formula & symmetry & system & method & remark & result \\
\hline
Cd3 S2 Se1 & P$\bar{3}$m1 & - & PET-OMat-S (machine-learned potential) & - & average volume per atom 21.8 Å³/atom \\
lanthanum yttrium hafnium oxide (LaYHf$_{2}$O$_{7}$) & Imma & biaxially strained by -0.5% in the (100) plane & PBEsol & - & longest O–X distance (X = first-shell neighbor) 2.353 angstrom; strain component in the direction normal to (100) 0.381 % \\
SnSiO4 & P2 & - & r²SCAN & doubtful: it includes the strain energy of another functional's geometry & E$_{f}$ -2.26 eV/atom \\
Co3 Ge1 Pd1 Si3 & Pm & - & PBE & - & E$_{f}$ -0.42 eV/atom \\
S3 Se1 W2 & - & nanosheet & LDA & - & harmonic mean of the directional hole effective masses 0.441 m_e \\
ZrCl4 & P2/c & +2.4% uniaxial strain along [100], other dimensions held & PET-MAD-S 1.6+D3(BJ) (machine-learned potential) & - & E$_{strain}$ 0.964 meV atom⁻¹; uniaxial stress σ (positive in tension) 0.419 GPa \\
tantalum niobium nitride (TaNbN$_{2}$) & P4/mmm & - & revTPSS & - & average volume per atom 10.8 Å³/atom \\
norsethite BaMgC$_{2}$O$_{6}$ & R$\bar{3}$m & biaxially strained by +2.25% in the (10$\bar{1}$0) plane & PBE & - & E$_{strain}$ 4.548 meV atom⁻¹; average in-plane normal stress (+ tensile, − compressive) 2.728 GPa \\